Calculated properties

* thermal ALD of NiSi on Ni/Si-terminated NiSi(010) (axes b < a < c) from NiCp(NO), then SiH4, then H2, doses: 10 Pa for 2 s then 100 Pa for 10 s then 100 Pa for 10 s, with 5 s purges: a mean-field microkinetic model on r2SCAN+rVV10//rev-vdW-DF2 (worse than guessing on published processes) (remark: this model missed its lab check; growth from the precursor alone may be false; the model has no sink for the precursor's carbon, so any that stays limits growth; saturation is unsure, as dense layers rebuild the surface; no growth of NiSi, with solid Si3N4 favoured; that may be false, as this functional puts deposition too far uphill) net Ni growth per cycle (100 °C) 0.00 atoms/nm², net Si growth per cycle (100 °C) 0.00 atoms/nm²
* Ge [Fd3̄m], periodically ordered alloy containing 1 Sn_Ge per 16 Ge lattice sites, neutral Ge₁₅Sn supercell, space group F4̄3m, (111)[112̄] shear, all other stress components relaxed: DFT (r2SCAN) (remark: not checked against measurements; earlier instabilities weren't tested) ideal shear strength (first peak of the true stress) 5.64 GPa, engineering shear strain at the peak stress 28 %, change in the ideal shear strength from the pure host's -8.8 %
* TaP [I4₁md], freestanding 1.14 nm (001) film, 8 atomic layers thick, inequivalent surfaces, Ta-terminated top covered by an ordered fluorine overlayer at 9 atoms nm⁻², T = 300 K, current ∥ the more conductive in-plane ⟨100⟩ axis: PBEsol + non-self-consistent spin-orbit coupling on rescaled r2SCAN geometries (remark: not checked against measurements) ballistic conductance per width (Fermi level shifted by -0.2 eV) 8.72 G₀/nm, ballistic conductance per width (Fermi level shifted by -0.1 eV) 8.24 G₀/nm, ballistic conductance per width (Fermi level shifted by +0.1 eV) 5.93 G₀/nm, ballistic conductance per width (Fermi level shifted by +0.2 eV) 4.22 G₀/nm
* a bilayer of WSiGeN4 (N-Ge-N-W-N-Si-N from the bottom) on WSi2N4 in AbBcBbA BaAcAaB stacking, sites lettered from the bottom, anions in capitals, strained to a common lattice: r2SCAN+rVV10 (remark: not checked against measurements) interlayer spacing between the facing atomic planes 2.840 Å, electrostatic potential step (vacuum above minus below) 616.1 mV, interlayer shear mode of rigid layers 20.4 cm-1, interlayer breathing mode of rigid layers 29.7 cm-1, electron transfer from the lower layer to the upper -1.47 ×10¹² cm⁻²
* gas-phase abstraction by H from Sb(N(CH₃)₂)3, giving Sb(CH₃NCH₂)(N(CH₃)₂)2 + H₂: PBE0-D3(BJ)//ωB97X-D3(BJ) (remark: the same calculation in ωB97M-V missed its lab check on activation energies) activation enthalpy at 298 K (from separated reactants, doublet path) -5.8 kJ/mol
* bare Cu(110), reaction SiH2Cl2 → SiH2Cl* + Cl* (dissociative adsorption), 1.08 nm² cell: rev-vdW-DF2//r2SCAN+rVV10 (remark: r2SCAN+rVV10 missed its lab check on barriers; a lower path may exist) activation barrier (from the adsorbed state) 0.03 eV, transition-state energy (relative to the separated reactants) -0.73 eV, overall barrier (largest rise from any state to a later one) 0.03 eV
* short-circuited NbN(111)/Al₀.₈₆B₀.₁₄N(0001)/NbN(111) capacitor with a wurtzite film and N-terminated electrodes, monodomain ordered-alloy slab of 8 cation planes, minority cations forming zigzag chains, NaCl-structure NbN strained to be commensurate with the slab: RPBE on r2SCAN+rVV10 geometries (remark: not checked against measurements; an electrode reconstructed; an interface reacted) out-of-plane electric field in the film (negative if it opposes the polarization) -5.5 MV/cm
* a-In-Ga-O (cation ratio In:Ga = 1:5), Ga atom (bonded to 4 O; 3.55 Å from the defect) at interstitial H (charge -1; as H on metal; nearest metals In at 1.8 Å, In at 2.0 Å, Ga at 2.8 Å, Ga at 2.8 Å and In at 3.2 Å): HSE06 on r2SCAN geometries (remark: such values missed their lab check; a learned potential made the glass; usually not the lowest form at this charge; includes a lasting rearrangement of the glass) quadrupole coupling C_Q of ⁷¹Ga 8.8 MHz
* homogeneous gas-phase protolytic reaction between IrF₆ and H₂O₂ producing Ir(OOH)F₅ and HF: PW6B95-D3(BJ)//ωB97X-D3(BJ) (remark: the same calculation in ωB97M-V missed its lab check on transition metals' reaction enthalpies; spin-contaminated; strong spin-orbit coupling is left out) reaction enthalpy at 298 K -88.7 kJ/mol
* aqueous-phase complex formation equilibrium [Ce(H₂O)₈]³⁺ + NO₃⁻ ⇄ [Ce(NO₃)(H₂O)₇]²⁺ + H₂O, ligand, in any protonation state: nitrate: r2SCAN-D4/SMD//B3LYP-D4 with no outer waters (remark: the same calculation in ωB97M-V/SMD missed its lab check; the method's mean absolute error on like measurements is 10.1 log units; Ce's f orbital was held fixed, which can move it by several kJ/mol) log10 of the binding constant at 25 °C 4.0
* wurtzite ZnO [P6₃mc], ruthenium-on-zinc substitution (RuZn), overall spin moment 0 μB when the defect charge is +2, 1 μB when it is +1, metastable arrangement when it is +1: hybrid DFT (HSE06) mass-weighted displacement ΔQ between the charge states (+2/+1) 2.73 amu^½ Å, largest displacement of an atom between the charge states (+2/+1) 0.23 Å
* hydroxylated α-cristobalite SiO₂(101) (single silanols, 4.9 OH/nm²), reaction O-Al(iBu)2* + H2O → O-Al(iBu)(OH)* + isobutane (co-reactant's ligand exchange; following O-H* + Al(iBu)3 → O-Al(iBu)2* + isobutane; the grafted Al is bonded to one O and one OH of the surface), simulation box cross-sectional area: 1.63 nm2: r2SCAN+rVV10 lower bound on the transition state's imaginary frequency 1110 cm-1
* amorphous Ga-Zn oxide (Ga:Zn = 5:1), Ga atom (bonded to 5 O at 1.85 to 2.05 Å), defect-free, quenched sample 5: LAK on r2SCAN geometries (remark: such values missed their lab check; a learned potential made the glass) quadrupole coupling C_Q of ⁷¹Ga -18.2 MHz
* Al₂O₃ (amorphous, 7.2 surface OH per nm²), O atom (in a molecule with no bond to the surface; bonded to C; one of 3 alike) of intact adsorbed tricarbonyl(1,3-cyclohexadiene)ruthenium, adsorbed at an areal density of 0.90/nm²: PBEsol ΔSCF on r2SCAN+rVV10 geometries (remark: not checked against measurements; one small patch, and a learned potential made the glass; the surface is metastable, as it has a lower form) core-level O 1s binding-energy shift (relative to O bonded to C in gaseous Ru(chd)(CO)3) -0.32 eV
* one incorporated water molecule, molecular or as an OH pair, in amorphous Ga-Zn-O with atomic ratio Ga:Zn = 1:1: DFT (r2SCAN) (remark: a learned potential made the glass; not checked against measurements, and a related check on crystals missed) standard deviation over sites beside voids of the energy as two hydroxyls less that as the whole molecule 0.28 eV
* WC [P-6m2], Re migration by the vacancy mechanism, on W's site, paired with a vacancy of W: PBEsol on r2SCAN geometries (remark: not checked against measurements; activation energies built on it missed their lab check) migration barrier (along [001]) 4.22 eV, upper bound on the migration barrier (in all three dimensions) 4.74 eV, top of the highest hop in which the guest moves (above the lowest guest-vacancy pair) 3.69 eV
* ZrSi2 [Cmcm], antisite disorder, long-range order parameter 0.76, where 1 is ordered and 0 random: DFT (PBEsol) (remark: the lattice partly rebuilt itself on relaxing) typical distance from Zr to the nearest Zr 3.25 Å, typical distance from Zr to the nearest Si 2.68 Å, typical distance from Si to the nearest Si 2.43 Å
* isolated slab with 6 metal-atom layers built from bulk ferroelectric Pca21 HfO₂ in the (001) orientation, polar c axis, 1×2 cell, 2 OH⁻ on the P+ face and 2 H⁺ on the P− face, 2 Sc_Hf + 1 V_O per 52 Å² cell, Sc in the outermost cation layer of the P− face: r2SCAN+rVV10 (remark: not checked against measurements) mean change on doping in the bond vectors of cation layer 1 (counted from the polarization's positive face) 0.00 Å, mean change on doping in the bond vectors of cation layer 2 (counted from the polarization's positive face) 0.01 Å, mean change on doping in the bond vectors of cation layer 3 (counted from the polarization's positive face) 0.02 Å, mean change on doping in the bond vectors of cation layer 4 (counted from the polarization's positive face) 0.06 Å, mean change on doping in the bond vectors of cation layer 5 (counted from the polarization's positive face) 0.23 Å, mean change on doping in the bond vectors of cation layer 6 (counted from the polarization's positive face) 0.74 Å
* Si₃N₄-covered Si(111), N atom (bonded to 1 H at 1.01 Å and 2 Si at 1.69 to 1.73 Å; 3.2 Å from the defect's centre; 5.0 Å into the amorphous Si3N4 from the other interface) at an N vacancy (charge 0; spin moment 1 μB; 4.2 Å into the amorphous Si3N4 from the interface) in a stack: HSE06 ΔSCF (remark: atoms' shifts narrowly missed their lab check; one small model of the interface; the mean of any spin-split line; atoms move off their sites) core-level N 1s binding-energy shift (relative to the same atom without the defect) -2.04 eV
* P substituted at the Ir position in non-crystalline Ir₄₅Ta₅₅, arithmetic mean over sites: PBEsol on r2SCAN geometries (remark: the same calculation in r2SCAN missed its lab check; a learned potential made the glass; only 1 site gave a value; sites were chosen for an easy hop of the host's atom) activation energy of the vacancy hop relative to Ir's own (barrier difference less binding) -1.46 eV
* In-Ga-Zn oxide (amorphous, 5:1:6 metal atomic ratio), O atom (bonded to 2 In and 2 Zn; to 1 In and 3 Zn without the defect; 2.81 Å from the defect) at an O vacancy (charge 0; the missing O was bonded to 1 In and 2 Zn; nearest metals In at 1.3 Å, Zn at 1.7 Å, Zn at 2.7 Å, Zn at 2.8 Å and Zn at 3.2 Å): DFT (r2SCAN) (remark: not checked against measurements; a learned potential made the glass; includes a lasting rearrangement of the glass; with the core hole its sign may differ) initial-state O 1s binding-energy shift (relative to its element's mean in the defect-free film) 0.16 eV, initial-state O 1s binding-energy shift (relative to the same atom without the defect) 0.23 eV
* Mn on a Ru site at the Σ7 (321)[1̄11] symmetric tilt grain boundary of CsCl-structured RuAl, 1 solute atom per 1.00 nm²: DFT (PBEsol) (remark: not checked against measurements) Rice-Wang change in the work of separation per solute atom (negative if embrittling) (solute at its most stable site on either fracture surface) -0.39 eV
* sphalerite ZnSe, chlorine-on-selenium substitution (ClSe), lowest-energy structure taken separately for each charge: hybrid DFT (HSE06) (remark: not checked against measurements) isotropic principal value of the elastic dipole (positive if it expands the crystal) (charge +1, Fermi level at the valence band top) 2.2 eV
* ferroelectric Pca2_1 ZrO₂(001) film sandwiched between Ti-terminated TiN(111) electrodes under short-circuit conditions, 8 cation planes thick, rock-salt TiN strained to fit the film, abrupt single-domain model, polarization counted from cubic fluorite, with 1/2 F added for each outermost cation at its top interface, polarized away from the top interface, planes counted from the interface that the polarization points away from: r2SCAN+rVV10 (remark: not checked against measurements) out-of-plane polar cation-anion offset in cation plane 2 0.25 Å, out-of-plane polar cation-anion offset in cation plane 3 0.26 Å, out-of-plane polar cation-anion offset in cation plane 4 0.26 Å, out-of-plane polar cation-anion offset in cation plane 5 0.26 Å, out-of-plane polar cation-anion offset in cation plane 6 0.25 Å, out-of-plane polar cation-anion offset in cation plane 7 0.23 Å
* (100)-oriented LiF surface, ligand transfer F* + Ti(NMe2)4 → NMe2* + TiF(NMe2)3, which hands NMe2 to a top Li atom (originally bonded to 5 F), periodic surface cell, 1.18 nm² in area: HSE06-D3(BJ)//r2SCAN+rVV10 (remark: r2SCAN+rVV10 missed its lab check on barriers; a higher saddle may lie on the way; a lower path may exist; the saddle may be that of another motion) overall barrier (largest rise from any state to a later one, desorption included) 2.54 eV
* RhSi [Pnma], K migration by the vacancy mechanism, on Si's site, paired with a vacancy of Si, axes b < a < c: RPBE on r2SCAN geometries (remark: the same calculation in r2SCAN missed its lab check) activation energy of diffusion at a fixed vacancy concentration 0.48 eV
* H₂O* → OH* + H* on Rh(111) with 2.5 Me-amd per nm², 1.57 nm² cell, Me-amd: N,N'-dimethylacetamidinate: harmonic transition-state theory on RPBE//rev-vdW-DF2 (remark: any barrier to entering the layer is left out) log10 of the reaction probability per collision from the gas (300 °C, if the layer doesn't block it) -11.5
* aqueous cleavage of the Si-H bond of Si-H on the dimer of a nine-atom cage cut from Si(100) and capped with H (a cluster model of silicon) by F⁻, microsolvated by 3 extra waters, 1 mol/L etchant, associative route: r2SCAN-D4/SMD//B3LYP-D4 (remark: this method missed its lab check) Gibbs energy barrier at 25 °C (largest rise from the reactants or any minimum reached first) 116.6 kJ/mol, log10 of the Eyring rate per bond in s⁻¹ (25 °C, 1 mol/L of etchant) -7.6
* In-Ga-Zn oxide (amorphous, 1:4:1 metal atomic ratio), Ga atom (bonded to 4 O; 3.72 Å from the defect) at an O vacancy holding one H (charge +1; as H on metal; the missing O was bonded to 1 In, 1 Ga and 1 Zn; nearest metals Ga at 1.9 Å, In at 2.2 Å, Zn at 2.2 Å, Ga at 3.4 Å and Ga at 3.6 Å): HSE06 on r2SCAN geometries (remark: such values missed their lab check; a learned potential made the glass) quadrupole coupling C_Q of ⁷¹Ga 12.7 MHz
* a single Ni adatom on Ru(0001) under 3% of biaxial tension: transition-state theory on PBEsol with r2SCAN+rVV10's prefactor (remark: not checked against measurements) rate per path of hopping in the easiest direction (25 °C) 500000 s⁻¹, rate per path of hopping in the easiest direction (100 °C) 1.2e+07 s⁻¹, rate per path of hopping in the easiest direction (250 °C) 4.6e+08 s⁻¹, rate per path of hopping in the easiest direction (400 °C) 3.5e+09 s⁻¹
* diffusion of the pair of substitutional Cu and a vacancy on Ni sites along the Σ9 (221)[1-10] symmetric tilt grain boundary in CsCl-type NiAl: DFT (r2SCAN) (remark: not checked against measurements; a lower path may exist) migration barrier (along [1-10]) 2.19 eV
* INT2 for Si–O cleavage by HF in the SiO₂ cluster model Si(OH)F₂-OSiH₃ in aqueous solution, no further explicit waters, etchant at 1 mol/L, associative path; at this point: adduct: ωB97M-V/SMD//B3LYP-D4 Si-O Wiberg bond order (bond to the leaving group) 0.34, intrinsic atomic orbital charge on the central Si 2.06 e, intrinsic atomic orbital charge on the leaving O -0.81 e